Simulation summary

Within B3LYP-D4/C-PCM, the aqueous cleavage of the Hf-O bond of Hf(OH)3-OHf(OH)3 (a cluster model of HfO2) by H3PO4 (2 further explicit waters, etchant at 1 mol/L, a path on which the metal first binds the new group) (remark: this method missed its lab check; the metal has fewer neighbors than in many solids, so may react far more easily than its film; the metal may hold too few waters; ωB97M-V's barriers on metals are below measured ones; forms with a further bridge, which can be much lower, were left out) is found to have a ΔG(lower → upper point) at T = 25 °C using the barrier-determining pair from ωB97M-V of 46.8 kJ/mol.
water-induced Si–O bond rupture facilitated by aqueous H₃PO₄ in the organosilicate low-k model compound Si(CH₃)₂(OH)-OH (3 further explicit waters, etchant at 1 mol/L, direct path with no adduct) was studied in B3LYP-D4/C-PCM (remark: this method missed its lab check), where its ΔG(lower → upper point) at T = 25 °C using the barrier-determining pair from ωB97M-V equals 85.7 kJ/mol.
the cleavage of the Si–O bond by aqueous OH⁻ in the Si(OSiH₃)F₂-OSiH₃ cluster model of SiO₂ (1 further explicit water, etchant at 1 mol/L, associative path) was studied in B3LYP-D4/C-PCM (remark: this method missed its lab check; with so few waters the barrier may be far off), where its ΔG(lower → upper point) at T = 25 °C using the barrier-determining pair from ωB97M-V equals 61.3 kJ/mol.
Within B3LYP-D4/C-PCM, the cleavage of the Mo–O bond by aqueous HF₂⁻ in the MoO₂(OH)-OMoO₂OH cluster model of MoO₃ (no further explicit waters, etchant at 1 mol/L, a path on which the metal first binds the new group) (remark: this method missed its lab check; another path, with a much lower barrier, may be taken instead; the metal has fewer neighbors than in many solids, so may react far more easily than its film; the metal may hold too few waters; with so few waters the barrier may be far off; ωB97M-V's barriers on metals are below measured ones; forms with a further bridge, which can be much lower, were left out) is found to have a ΔG(lower → upper point) at T = 25 °C using the barrier-determining pair from ωB97M-V of 19.7 kJ/mol.